Computed values

## CaCdZn$_{2}$Br$_{8}$ in P-1, triclinic
PBE+D3(BJ) results
CdZnBr$_{4}$–CaZnBr$_{4}$ mixing energy (C2/m endmembers as reference): 1.422 meV per atom